* PdPt₄ in No. 12, under uniaxial strain of +0.5% in the [010] direction: EAM (force field) E(ε) − E(0) 0.218 meV/atom, uniaxial stress (tension positive) 0.936 GPa
* ThMn12-type LaFe₁₂: PBEsol electronic density of states near the Fermi level (within about 0.4 eV) 1.292 states/eV per atom, spin polarization near the Fermi level 11.01 %, maximum spin magnetic moment on a single atom 2.347 μB
* MgCoPd₂B in No. 123: PET-OMat-S (machine-learned potential) frequency of the lowest Γ-point optical mode (negative values denote imaginary frequencies) 48.78 cm^-1
* SrNbSe3 in Pm-3m: HSE06 formation energy -1.17 eV atom⁻¹
* Zn₂SSe in No. 8: PBE0@PBE theoretical direct gap Eg,dir 3.533 eV
* Ru₃Al₂Si in No. 65: MACE-MPA-0 (machine-learned potential) V/N 13.2 Å3/atom
* Ag₁₂In₃Au in No. 42: PET-MAD-S 1.6 (machine-learned potential) V/N 18.1 Å3/atom
* MgCu₂SiS₂Se₂ in No. 5: r2SCAN formation energy -0.75 eV atom⁻¹
* Ti₅Cu₄Al in No. 123: MACE-MPA-0 (machine-learned potential) isotropic shear modulus μ (Hill approximation) 37.11 GPa, E_Hill 100.8 GPa, single-crystal elastic constant C11 143.0 GPa, single-crystal elastic constant C12 96.19 GPa, single-crystal elastic constant C13 112.4 GPa, single-crystal elastic constant C33 140.4 GPa
* Rb₂O₈IBr in No. 119: PBEsol frequency of the lowest Γ-point optical mode (negative values denote imaginary frequencies) -68.64 cm^-1, average high-frequency dielectric constant 2.581, polarization-averaged long-wavelength refractive index 1.606, birefringence (ne − no) -0.027
* KUCuS₃ in No. 63, under uniaxial strain of +1% in the [001] direction: HSE06 (remark: doubtful) theoretical E_gap 2.17 eV
* MgCd₂Te₃ in No. 5, +1.5% shear, axes [100] and [010]: r2SCAN hole eff. mass (directional harmonic avg.) 0.425 mₑ, E(ε) − E(0) 0.371 meV/atom, shearing stress (τ) 0.256 GPa
* YScNb2Si2 in Ima2: r2SCAN formation energy -0.69 eV atom⁻¹
* Ca₃Au₂AgTl₃ in No. 189, -1.5% equibiaxial strain in (0001): TM (remark: doubtful) electronic density of states near the Fermi level (within about 0.2 eV) 0.564 states/eV per atom
* La₄Ni₆Au₂SiGe₇ in No. 121, +2% equibiaxial strain in (001): r2SCAN V/N 18.2 Å3/atom
* W₂Ru₃Ni in No. 8: HISS theoretical E_gap 0.00 eV
* AlIn₂Sb₃ in No. 44, under uniaxial strain of -2% in the [100] direction: r2SCAN a-axis length 5.858 Å, b-axis length 35.36 Å, lattice parameter c 6.102 Å, volumetric mass density 6.536 g/cm^3, average nearest-neighbor distance 2.909 Å, minimum first-shell distance around Al 2.804 Å
* Sr₁₀N₄SeS₃ in No. 1, -2% equibiaxial strain in (010): r2SCAN hole eff. mass (directional harmonic avg.) 1.870 mₑ, E(ε) − E(0) 7.000 meV/atom, half-trace of the in-plane stress tensor (compression negative) -2.246 GPa
* C₁₆H₄F₁₀N₄ in No. 2, under 4 GPa pressure: HSE06+D3(BJ) theoretical direct gap Eg,dir 3.230 eV
* 2H-YCuO₂, -3% equibiaxial strain in (0001): r2SCANh strong optical absorption onset E_onset at 10 μm⁻¹ 3.936 eV, reflectance at 589 nm 13.47 %, n(589 nm) 2.159, extinction coefficient κ (λ = 589 nm) 0.000, n(193 nm) 1.661, extinction coefficient κ (λ = 193 nm) 0.442
* Cs₂InBiI₆ in No. 146, +1.5% shear, axes [11̄00] and [0001]: HSE06 (remark: doubtful: the cells may differ in a second way, such as a distortion that only some of them made, so their differences needn't come from the stated change) effective mass of electrons 0.12 mₑ
* Sc₂In₃AlN₆ in No. 156, +3.6% biaxial strain in (0001), no Poisson relaxation: HSE06 theoretical direct gap Eg,dir 2.176 eV, E(ε) − E(0) 44.24 meV/atom, half-trace of the in-plane stress tensor (compression negative) 16.30 GPa
* Sn₃C₂ in No. 119: PBEsol (remark: doubtful) electronic density of states near the Fermi level (within about 0.2 eV) 0.365 states/eV per atom
* Ti₄CrMoPt₂ in No. 123: LAK (remark: doubtful: it includes the strain energy of another functional's geometry) formation energy -0.52 eV atom⁻¹